{"compound": "hexagonal GeNb4Se8", "space_group": "P63/mmc, no. 194", "method": "r²SCAN", "ε2^inter(0.5 eV)": 17, "ε2^inter(0.75 eV)": 5.1, "ε2^inter(1 eV)": 1.1, "ε2^inter(1.25 eV)": 1.3, "ε2^inter(1.5 eV)": 1.4, "ε2^inter(2 eV)": 6.9}
{"compound": "orthorhombic ZrNb2Sb", "space_group": "Cmcm, no. 63", "method": "r²SCAN", "ε2^inter(0.5 eV)": 67, "ε2^inter(0.75 eV)": 53, "ε2^inter(1 eV)": 39, "ε2^inter(1.25 eV)": 36, "ε2^inter(1.5 eV)": 28, "ε2^inter(2 eV)": 20}
{"compound": "tetragonal La2MgIr3Sb4", "space_group": "P-4m2, no. 115", "method": "r²SCAN", "ε2^inter(0.5 eV)": 38, "ε2^inter(0.75 eV)": 23, "ε2^inter(1 eV)": 22, "ε2^inter(1.25 eV)": 16, "ε2^inter(1.5 eV)": 13, "ε2^inter(2 eV)": 13}
{"compound": "tetragonal SrLa2YCo", "space_group": "P4/mmm, no. 123", "method": "r²SCAN", "ε2^inter(0.5 eV)": 62, "ε2^inter(0.75 eV)": 42, "ε2^inter(1 eV)": 34, "ε2^inter(1.25 eV)": 25, "ε2^inter(1.5 eV)": 18, "ε2^inter(2 eV)": 17}